crystal & symmetry & case & theory & remark & result \\
\hline
WInO4 & P21/c & - & r²SCAN & - & density of states within about 0.4 eV of the Fermi level 0.391 states/eV per atom \\
Ta$_{2}$W$_{3}$TiC$_{6}$ & P4mm, tetragonal & Ge$_\text{C}$ defect (next to 4 Ta and 2 W), 1 in 24 & r²SCAN & - & density of states within about 0.4 eV of the Fermi level 0.362 states/eV per atom \\
B$_{7}$N$_{5}$P$_{2}$ & R3m, rhombohedral & Si$_\text{B}$ defect (site 5 of 7), 3.57% Si & r²SCAN & - & density of states within about 0.4 eV of the Fermi level 0.087 states/eV per atom \\
TaMo$_{4}$Si$_{3}$ & C2/c, monoclinic & neutral V$_\text{Si}$ defect (next to 8 Mo and 2 Ta), 32-atom cell & HSE & - & density of states within about 0.4 eV of the Fermi level 0.470 states/eV per atom \\
Ca$_{8}$As$_{5}$P & I-4, tetragonal & - & r2SCAN+SOC & - & density of states within about 0.4 eV of the Fermi level 0.640 states/eV per atom \\
PbO2 & Pnma & Co substituting for Pb, 1 in 8 & GGA-PBEsol & - & density of states within about 0.4 eV of the Fermi level 0.169 states/eV per atom; spin polarisation near the Fermi level -57.49 %; net spin moment of the cell 1.203 μB; largest spin moment on one atom 0.709 μB \\
B2 IrAl & - & vanadium dopant on an Ir site, 1 in 16 & HSE12 & - & density of states within about 0.4 eV of the Fermi level 0.077 states/eV per atom; spin polarisation near the Fermi level -2.33 %; net spin moment of the cell 2.861 μB; largest spin moment on one atom 2.450 μB \\
Ti$_{4}$AuZnC$_{2}$ & P-6m2, hexagonal & - & GGA-PBEsol & - & density of states within about 0.4 eV of the Fermi level 0.712 states/eV per atom \\
YScSe$_{2}$ & P4/mmm, tetragonal & - & SOGGA & - & density of states within about 0.4 eV of the Fermi level 0.573 states/eV per atom \\
L21 MnFe$_{2}$Si & - & Zn$_\text{Mn}$ defect, 25% Zn & DFT-LDA & - & density of states within about 0.4 eV of the Fermi level 0.747 states/eV per atom; spin polarisation near the Fermi level 58.15 %; net spin moment of the cell 7.013 μB; largest spin moment on one atom 2.089 μB \\
TlCuF$_{3}$ & I4/mcm, tetragonal & neutral V$_\text{Tl}$ defect, 30-atom cell & r²SCAN & - & density of states within about 0.4 eV of the Fermi level 0.271 states/eV per atom \\
NbSe2 & P63/mmc & Br substituting for Se (site 2 of 2), 1 in 32 & MS0 & doubtful: the cells may differ in a second way, such as a distortion that only some of them made, so their differences needn't come from the stated change & density of states within about 0.4 eV of the Fermi level 0.528 states/eV per atom \\
Mn$_{2}$Rh$_{6}$B & Fm-3m, cubic & - & GGA-PBEsol & - & density of states within about 0.4 eV of the Fermi level 1.028 states/eV per atom; spin polarisation near the Fermi level 44.95 %; largest spin moment on one atom 3.511 μB \\
BaAgSi & P2$_{1}$3, cubic & La$_\text{Ba}$ defect, 1 in 8 & GGA-PBEsol & - & density of states within about 0.4 eV of the Fermi level 0.481 states/eV per atom \\
CrCu$_{3}$Se$_{4}$ & P-43m, cubic & - & r2SCAN+rVV10 & - & density of states within about 0.4 eV of the Fermi level 0.396 states/eV per atom; spin polarisation near the Fermi level 56.57 %; largest spin moment on one atom 1.840 μB \\
Zr6NiCl15 & Im-3m & Te substituting for Cl (site 1 of 2), 1 in 30 & r²SCAN & - & density of states within about 0.4 eV of the Fermi level 0.296 states/eV per atom \\
La$_{12}$In$_{3}$Al & P4/mmm, tetragonal & - & GGA-PBEsol & - & density of states within about 0.4 eV of the Fermi level 1.210 states/eV per atom \\
BaIrNiZn & R3m, rhombohedral & Au$_\text{Zn}$ defect, 1 in 8 & r2SCAN-L & - & density of states within about 0.4 eV of the Fermi level 0.688 states/eV per atom \\
Ca$_{2}$Pt$_{3}$AgGe$_{4}$ & P-4m2, tetragonal & - & HISS & - & density of states within about 0.4 eV of the Fermi level 0.332 states/eV per atom \\
WC-type hafnium monosulfide & - & - & r2SCAN+SOC & - & density of states within about 0.4 eV of the Fermi level 0.093 states/eV per atom \\
Sc$_{6}$InS$_{4}$ & P2$_{1}$/m, monoclinic & neutral V$_\text{Sc}$ defect (3-fold site), 44-atom cell & BEEF-vdW & - & density of states within about 0.4 eV of the Fermi level 0.602 states/eV per atom \\
TiRu$_{2}$Al & P4/mmm, tetragonal & neutral V$_\text{Ru}$ defect, 32-atom cell & r²SCAN & - & density of states within about 0.4 eV of the Fermi level 0.568 states/eV per atom \\
CaY$_{2}$Au$_{2}$CuIn$_{3}$ & Cm, monoclinic & Pd$_\text{Au}$ defect, 1 in 6 & SOGGA11 & - & density of states within about 0.4 eV of the Fermi level 0.492 states/eV per atom \\
ZrTiNb$_{2}$I$_{12}$ & C2/m, monoclinic & - & r2SCAN+D3(BJ) & doubtful & density of states within about 0.4 eV of the Fermi level 0.820 states/eV per atom; spin polarisation near the Fermi level 24.27 % \\